Calculated properties

r²SCAN molecular dynamics gives one impact of a neutral 25 eV Ar atom on Br-Si(100)(2×1) with one Si-Br bond on each dimer atom (incident along the normal, on a line that passes 0.53 Å from Si 2.5 Å below the top and 1.39 Å from Si 3.8 Å below the top, slab at 0 K, depths below the host's highest atom, negative above it) (remark: one trajectory, not a mean) a projectile kinetic energy E_k at time 1.2 fs of 25.03 eV, a projectile kinetic energy E_k at time 7.1 fs of 25.00 eV, a projectile kinetic energy E_k at time 13 fs of 24.65 eV, a projectile kinetic energy E_k at time 19 fs of 23.49 eV, a projectile kinetic energy E_k at time 25.2 fs of 21.84 eV and a projectile kinetic energy E_k at time 31.6 fs of 21.52 eV.